According to LDA, MoPt2-type VPt2 in Immm ((010) biaxial strain, ε∥ = -2.25%, ε⊥ = 0) has a density of states within about 0.2 eV of the Fermi level of 0.641 states/eV per atom and a mean Fermi velocity of 4.991 10⁵ m/s.